Compound  Space group  System  Theory  Remark  Result
reaction Al(N(CH3)2)2(Cp)* → Al(N(CH3)2)(Cp)* + N(CH3)2* on Al/Cu-terminated η2-CuAl(001) (axes b < c < a)  -  -  rev-vdW-DF2  this method missed its lab check; an adsorbate's ring lies on the surface, and has nearly left its metal  energy barrier for the surface reaction from the adsorbed initial state 0.79 eV
rutile GeO2  P42/mnm  Cu on Ge's site, net spin 2 μB at charge -1 and 1 μB at charge -2  DD-r²SCAN  such values missed their lab check  reorganization energy in charge state -1, from the optimized geometry of charge state -2 0.92 eV; dimensionless Huang–Rhys coupling constant S for the defect relaxing in charge state -1 from its charge -2 geometry 13; effective vibrational energy ħΩ of the charge -1 state along the -1/-2 configuration coordinate 64 meV; reorganization energy in charge state -2, from the optimized geometry of charge state -1 0.95 eV; dimensionless Huang–Rhys coupling constant S for the defect relaxing in charge state -2 from its charge -1 geometry 13; effective vibrational energy ħΩ of the charge -2 state along the -1/-2 configuration coordinate 64 meV
polar orthorhombic Pca2₁ Hf0.5Zr0.5O2 with Y on an Hf site paired with a vacant O site at the 180° domain wall on (110)  -  with the tetragonal pattern reversed and the polar layers in register, cations ordered in planes that alternate along c, charge +1, defect at (0, 0, 0) and (0.25, -0.25, 0.25) of the non-polar parent's cell, 3-fold O site, one defect per 74 Å² of wall, wall moving with oxygen crossing the cation plane  r²SCAN+rVV10  not checked against measurements; depends on the cell's width; a lower path may be missing; an upper bound; uncorrected for its images' field, which can attract the wall  E_a for the wall step through the defect, easier direction 0.215 eV; domain-wall step barrier through the defect, harder direction 1.078 eV; overall energy barrier for the domain wall to pass the defect, easier direction 1.227 eV; overall DW propagation barrier across the defect site (harder direction) 1.227 eV
normal spinel MgAl2O4  -  vanadium-on-Al substitution  HSE06  less sure for a partly filled d or f shell; the host's gap may be too narrow; this method missed its lab check  trap level E_t − E_v (2+/1+) 1.00 eV; trap depth E_c − E_t (2+/1+) 6.18 eV; trap level E_t − E_v (1+/0) 2.73 eV; trap depth E_c − E_t (1+/0) 4.45 eV; trap level E_t − E_v (0/1−) 5.07 eV; trap depth E_c − E_t (0/1−) 2.11 eV
HfB2  P6/mmm, No. 191  Nb interstitial migration  RPBE on r²SCAN geometries  not checked against measurements  activation energy for migration within the (001) plane 1.69 eV; migration barrier in all three dimensions 1.95 eV; true interstitial energy above the ground-state configuration on a host lattice site 0.40 eV; activation energy for migration as a true interstitial, with no stop on a host atom's site 1.52 eV
monoclinic Ga2O3  -  C–vacancy complex (C_{O}–V_{O}), on the O site with 4 Ga neighbours at a mean 2.01 Å and the O site with 3 Ga neighbours at a mean 1.87 Å, net spin 0 μB at charge +2 and 1 μB at charge +1, in a metastable form at charge +1  r²SCAN  one charge is never the lowest (negative U); one vibration describes it poorly; from an extrapolated curve; such barriers missed their lab check, and real ones can be far lower  E_b,n (classical, CC diagram, q = +2 before capture) 0.49 eV; E_b (Marcus), electron capture, q = +2 0.24 eV
alpha-quartz SiO2  P3_221, No. 154  Al–C complex (Al_{Si}–C_{Si}), in its lowest form at each charge  r²SCAN  not checked against measurements  relaxation volume in charge state 0 1.4 Å^3
the reaction CH2N(CH2)CH2CH2N* → CH2N(CH)CH2CH2N* + H* on Co/Si-terminated CoSi2(110)  -  -  harmonic transition-state theory on optB88-vdW//rev-vdW-DF2  the same calculation in rev-vdW-DF2 missed its lab check on barriers  log10 of the forward rate constant in s⁻¹ at 200 °C 7.3; log10 of the forward rate constant in s⁻¹ at 300 °C 8.4; log10 of the forward rate constant in s⁻¹ at 400 °C 9.2; log10 of the reverse rate constant in s⁻¹ at 300 °C, per site at unit coverages 8.5
wurtzite GaN  P63mc  B on Ga's site next to Mg on Ga's site, charge 0, spin 1/2, about C1 symmetry, nucleus: Ga with 4 N at 1.93 to 1.96 Å, 3.5 Å from the atom with the most spin  PBEsol on HSE06 geometries  -  ⁶⁹Ga quadrupolar coupling constant C_Q 3.43 MHz; net spin within the atom's Voronoi cell -0.001 electrons
4H-SiC  -  Ga–C complex (Ga_{Si}–C_{i}), 4H polytype, charge 0, spin 1/2, on the quasi-cubic site of Si, about Cs symmetry, nucleus: Si with 4 C at 1.86 to 1.90 Å, 3.27 Å from the atom with the most spin, mean of 2 alike  PBEsol on HSE06 geometries  -  net spin within the atom's Voronoi cell 0.008 electrons
C on O's site near the interface of amorphous SiO2 on amorphous InGaZnO4  -  2.2 Å into the amorphous InGaZnO4 from interface 2  HISS  one site in one model; shallow levels aren't counted; includes a wider rearrangement of the stack  charge state stable throughout the band gap of amorphous InGaZnO4 6 e
Al3Sc  Pm-3m  randomly placed Ar atoms on Sc sites, 2.9 per 100 lattice sites, or 12% of the Sc sites, atoms at rest, averaged over directions  PBEsol + Kubo-Greenwood  -  residual resistivity ρ_0 25.5 uOhm cm; ρ_res/c (c = defect concentration) 8.8 μΩ cm per % of sites
InGaZnO4  P2/m, No. 10  N–vacancy complex (N_{O}–V_{In}), Ga and Zn ordered in rows, charge +1, C1 symmetry, local vibrational mode: the 2nd highest of 3 found about its light atoms, an asymmetric O-N-O stretch  r²SCAN  its lab check passed, but had no case like this; the defect has a further local mode, which wasn't calculated  isotopic shift in harmonic frequency on replacing the defect's ¹⁴N with ¹⁵N -14.7 1/cm
ZB InP  -  Au-on-In substitution (Au_{In}), charge +1, spin 3/2, about Td symmetry, nucleus: P with 4 In at 2.56 Å, 10.54 Å from the atom with the most spin, mean of 12 alike  PBEsol on HSE06 geometries  the ground state is unsure; a mean over unlike nuclei or directions; not a gapped ground state in this method  net spin within the atom's Voronoi cell 0.013 electrons
wurtzite AlN  P63mc  B on Al's site next to Sc on Al's site, in its lowest form at each charge  HSE06  its two charges lie on unlike sites or axes; not checked against measurements  trap level E_t − E_v (1+/0) 0.82 eV; pressure coefficient of the (+1/0) transition level relative to the valence band maximum -38 meV/GPa; d[E_C − ε(+1/0)]/dP 82 meV/GPa
baddeleyite (ZrO2)  -  Cl–vacancy complex (Cl_{O}–V_{O}), charge +2, spin 1/2, on the O site with 3 Zr at a mean 2.09 Å and the O site with 3 Zr at a mean 2.09 Å, about C1 symmetry, nucleus: O with 3 Zr at 2.10 to 2.14 Å, 4.71 Å from the atom with the most spin  PBEsol on HSE06 geometries  -  a_iso(¹⁷O) -4.66 MHz; uniaxial hyperfine constant b of the oxygen-17 nucleus (A∥ = a + 2b) -3.03 MHz; nuclear quadrupole coupling constant of ¹⁷O 0.58 MHz; net spin within the atom's Voronoi cell 0.041 electrons